DFT-r2SCAN gives Cu₃TaTe₂S₂ in Cmm2 an energy of formation of -0.52 eV/atom. DFT-r2SCAN predicts that Fe₈Al in R-3 has a volume of 11.9 Å³/atom. DFT-HSE06 predicts that ZrSn₂O₆ in Pbcn has a calculated least direct gap of 4.33 eV. G0W0 from r²SCAN gives Y₃Al₅O₁₂ garnet (start: r²SCAN) a least direct gap by G0W0 from r2SCAN of 7.42 eV and an excess of the least direct gap over the band gap by G0W0 from r2SCAN of 0.00 eV. Experimentally, it has an optical gap of 6.4 eV (garnet, single crystal).